* hexagonal PtMo$_{2}$Se$_{2}$Te$_{4}$ [P$\bar{6}$m2], +2% isotropic strain within the (0001) plane: r²SCAN+rVV10 strain normal to the (0001) plane -1.571 %
* orthorhombic Cu$_{2}$In$_{4}$AsPSe$_{4}$ [C222]: r²SCAN volume 25.4 Å³/atom
* tetragonal WRuCu [I4mm], -2% isotropic strain within the (110) plane: r²SCAN+rVV10 density of states within about 0.2 eV of the Fermi level 0.913 states/eV per atom, mean Fermi velocity 2.297 10⁵ m/s
* Cd2Hg4S3Se3 [P3m1], +3.6% biaxial strain in the (0001) plane, other dimensions held: HSE06 computed band gap 0.31 eV